DFT results

1. HF2⁻ attack on a VO(OH)2-OVO(OH)2 cluster representing V2O5 with V–O bond rupture in aqueous medium, 3 extra explicit H2O, [etchant] = 1 M, incoming ligand coordinates to the metal first: ωB97M-V/C-PCM//B3LYP-D4 (remark: this method missed its lab check; the change with temperature is unreliable; the metal has fewer neighbors than in many solids, so may react far more easily than its film; the metal may hold too few waters; ωB97M-V's barriers on metals are below measured ones; forms with a further bridge, which can be much lower, were left out) log10 of the Eyring rate constant per bond (s⁻¹) at 80 °C and 1 M etchant 6.7
2. amorphous form of In2O3, O atom (bonded to 4 In; 3.64 Å from the defect) at interstitial H (charge -1; as a hydroxyl; nearest metals In at 2.4 Å, In at 2.5 Å, In at 2.7 Å, In at 2.9 Å and In at 2.9 Å): DFT-r2SCAN (remark: such values missed their lab check; a learned potential made the glass; it may ionize in a larger cell; metals trap two of the electrons, and in HSE06 such forms are almost never as stable as charge +1; includes a lasting rearrangement of the glass) NQCC C_Q for ¹⁷O 1.40 MHz, electric field gradient asymmetry parameter 0.53